{"formula": "ScCoFeGe2", "sg": "I-4m2", "case": "-2.25% biaxial strain in the (001) plane, other dimensions held", "xc": "MACE-MPA-0 (machine-learned potential)", "energy relative to the unstrained structure [meV atom⁻¹]": 12.55, "mean in-plane stress σ_∥ (positive = tensile) [GPa]": -6.501}
{"formula": "V2Au", "sg": "C2/m", "case": "-2.4% axial strain in the [001] direction", "xc": "PET-OMat-S (machine-learned potential)", "energy relative to the unstrained structure [meV atom⁻¹]": 2.250, "uniaxial stress (tension positive) [GPa]": -2.080}
{"formula": "InAl2P2As", "sg": "I-4m2", "case": "-4.5% biaxial strain in the (110) plane, other dimensions held", "xc": "r²SCAN+D4", "energy relative to the unstrained structure [meV atom⁻¹]": 56.89, "mean in-plane stress σ_∥ (positive = tensile) [GPa]": -9.763}
{"formula": "γ-CsPbI3", "sg": "Pnma", "case": "-1% biaxial strain in the (001) plane", "xc": "PBEsol", "energy relative to the unstrained structure [meV atom⁻¹]": 0.662, "mean in-plane stress σ_∥ (positive = tensile) [GPa]": -0.248}
{"formula": "ordered Si0.5Ge0.5O2", "sg": "Cc", "case": "biaxial ε_∥ = -0.8%, (001) plane", "xc": "PBEsol", "energy relative to the unstrained structure [meV atom⁻¹]": 0.398, "mean in-plane stress σ_∥ (positive = tensile) [GPa]": -0.510}
{"formula": "CaSnS2", "sg": "P4/mmm", "case": "biaxial ε_∥ = +3%, (001) plane", "xc": "optB88-vdW", "energy relative to the unstrained structure [meV atom⁻¹]": 17.88, "mean in-plane stress σ_∥ (positive = tensile) [GPa]": 3.671}
{"formula": "Au2Ge2BiSb", "sg": "Pm", "case": "-0.5% axial strain in the [001] direction", "xc": "PBEsol", "remark": "doubtful: the k-mesh, or the interpolation on it, may be too coarse", "energy relative to the unstrained structure [meV atom⁻¹]": -0.023, "uniaxial stress (tension positive) [GPa]": -0.222}
{"formula": "Nowotny–Juza LiZnAs", "case": "-1% axial strain in the [110] direction", "xc": "WC", "energy relative to the unstrained structure [meV atom⁻¹]": 0.652, "uniaxial stress (tension positive) [GPa]": -1.098}
{"formula": "YHOSe", "sg": "P21/m", "case": "-4.5% biaxial strain in the (001) plane", "xc": "MACE-MPA-0+D3(BJ) (machine-learned potential)", "energy relative to the unstrained structure [meV atom⁻¹]": 28.49, "mean in-plane stress σ_∥ (positive = tensile) [GPa]": -6.069}
{"formula": "ordered MgSe0.5Te0.5", "sg": "P3m1", "case": "strained +4.5% in shear between [0001] and [1-100]", "xc": "PET-MAD-S 1.6 (machine-learned potential)", "energy relative to the unstrained structure [meV atom⁻¹]": 2.176, "tangential stress [GPa]": 0.538}
{"formula": "MgZnO2", "sg": "P-6m2", "case": "+2.4% uniaxial strain along [1-100], other dimensions held", "xc": "rigid-ion Morse (force field)", "energy relative to the unstrained structure [meV atom⁻¹]": 3.607, "uniaxial stress (tension positive) [GPa]": 4.293}
{"formula": "wurtzite CdTe", "sg": "P6_3mc", "case": "+1% axial strain in the [0001] direction", "xc": "SCAN", "energy relative to the unstrained structure [meV atom⁻¹]": 0.630, "uniaxial stress (tension positive) [GPa]": 0.617}
{"formula": "TlGaSSe", "sg": "C2/m", "case": "+3% uniaxial strain along [100], other dimensions held", "xc": "rVV10", "energy relative to the unstrained structure [meV atom⁻¹]": 4.956, "uniaxial stress (tension positive) [GPa]": 1.972}
{"formula": "Ga2Se2Te", "sg": "I4_1md", "case": "-2% axial strain in the [001] direction", "xc": "r2SCAN", "energy relative to the unstrained structure [meV atom⁻¹]": 1.530, "uniaxial stress (tension positive) [GPa]": -0.844}
{"formula": "Nb2V3Fe", "sg": "R-3m", "case": "biaxial ε_∥ = +1.5%, (0001) plane", "xc": "HSE06", "energy relative to the unstrained structure [meV atom⁻¹]": 5.645, "mean in-plane stress σ_∥ (positive = tensile) [GPa]": 4.249}
{"formula": "MgHg3SeTe3", "sg": "R3m", "case": "biaxial ε_∥ = -0.8%, (0001) plane", "xc": "r²SCAN+D3(BJ)-ATM", "energy relative to the unstrained structure [meV atom⁻¹]": 0.989, "mean in-plane stress σ_∥ (positive = tensile) [GPa]": -0.602}
{"formula": "fluorite-type LuH2", "sg": "Fm-3m", "case": "+1.5% shear strain between [001] and [110]", "xc": "PET-OMat-S (machine-learned potential)", "energy relative to the unstrained structure [meV atom⁻¹]": 0.648, "tangential stress [GPa]": 1.255}
{"formula": "MgZn3S2Te2", "sg": "C2", "case": "-0.8% uniaxial strain along [100]", "xc": "r2SCAN", "energy relative to the unstrained structure [meV atom⁻¹]": 0.278, "uniaxial stress (tension positive) [GPa]": -0.451}
{"formula": "Zn4SeS2Te", "sg": "Cm", "case": "+3.6% axial strain in the [100] direction", "xc": "r2SCAN", "energy relative to the unstrained structure [meV atom⁻¹]": 7.265, "uniaxial stress (tension positive) [GPa]": 2.901}
{"formula": "3R-AgInO2", "case": "+2% strain along the [11-20] axis, no transverse cell relaxation", "xc": "r2SCAN", "energy relative to the unstrained structure [meV atom⁻¹]": 2.980, "uniaxial stress (tension positive) [GPa]": 3.420}
{"formula": "CuAl2-type Ta2Ni", "sg": "I4/mcm", "case": "biaxial ε_∥ = +3%, (001) plane", "xc": "EAM (force field)", "energy relative to the unstrained structure [meV atom⁻¹]": 23.40, "mean in-plane stress σ_∥ (positive = tensile) [GPa]": 8.166}
{"formula": "AgSnSb", "sg": "F-43m", "case": "+2.25% axial strain in the [001] direction", "xc": "HSE06", "energy relative to the unstrained structure [meV atom⁻¹]": 2.518, "uniaxial stress (tension positive) [GPa]": 1.085}
{"formula": "Si7C", "sg": "P-4m2", "case": "-0.5% biaxial strain in the (001) plane", "xc": "MEAM (force field)", "energy relative to the unstrained structure [meV atom⁻¹]": 0.496, "mean in-plane stress σ_∥ (positive = tensile) [GPa]": -0.903}
{"formula": "Ru2RhNiAl4", "sg": "Pmm2", "case": "-2% axial strain in the [100] direction", "xc": "PBEsol", "energy relative to the unstrained structure [meV atom⁻¹]": 4.513, "uniaxial stress (tension positive) [GPa]": -5.609}